Ge-doped, O-deficient polar orthorhombic Pca2_1 ZrO$_2$ with Ge on 3.12% of cation sites and uncompensated vacancies on 1.56% of O sites, stress-free, single Zr$_{31}$GeO$_{63}$ special quasirandom structure, collective polarization reversal through the nonpolar tetragonal intermediate by HSE06 on r²SCAN+rVV10 geometries => calculated band gap (at the transition state) 3.9 eV
model native oxide of Cu: Cu$_2$O(100), bridging OH coverage 5.6 per nm², reaction O-H* + Hf(NMe2)4 → O-Hf(NMe2)3* + HNMe2 (Hf(NMe2)4 = tetrakis(dimethylamido)hafnium) at a full inhibitor layer of bis(dimethylamino)dimethylsilane (bound by SiMe2(NMe2)2 + H* → SiC4H12N* + C2H7N; 1.4 per nm²), surface cell area 1.43 nm², p = 10 Pa by transition-state theory on r²SCAN+rVV10 (remark: not checked against measurements; with estimated vibrations) => Arrhenius activation energy of desorption of the gaseous product (250 °C) 0.53 eV, log10 of the prefactor of desorption of the gaseous product in s⁻¹ (250 °C) 16.8, log10 of the rate constant of desorption of the gaseous product in s⁻¹ (250 °C) 11.8